Formula  System  Method  Remark  ¹¹⁵In nuclear quadrupole coupling constant (C_Q) [MHz]
low-density a-InGaZnO4 (ρ = 5.53 g/cm³)  In atom (bonded to 4 O; to 5 O without the defect; 2.58 Å from the defect) at an O vacancy (charge 0; the missing O was bonded to 2 In and 1 Ga; nearest metals Ga at 1.2 Å, In at 1.8 Å, In at 2.6 Å, Ga at 3.3 Å and Zn at 3.6 Å)  HSE06 on r²SCAN geometries  such values missed their lab check, which had only other elements; a learned potential made the glass; the sign means little, as η is near 1  -162
a-In–Ga–Zn–O with cation ratio In:Ga:Zn = 3:1:2  In atom (bonded to 5 O at 2.07 to 2.41 Å), defect-free, melt-quenched sample 4  HSE06 on r²SCAN geometries  such values missed their lab check, which had only other elements; a learned potential made the glass; the sign means little, as η is near 1  -286